formula; case; method; remark; barrier height from the adsorbed reactant to the transition state [eV]
the reaction MoO(EtCp)* → Mo(EtCp)* + O* on Mo(110); -; r2SCAN+rVV10//rev-vdW-DF2; the same calculation in rev-vdW-DF2 missed its lab check; 0.84
the reaction Me-amd* → CH3NC(CH3)NCH2* + H* on Ru(0001); Me-amd: N,N'-dimethylacetamidinate; rev-vdW-DF2; this method missed its lab check; 0.44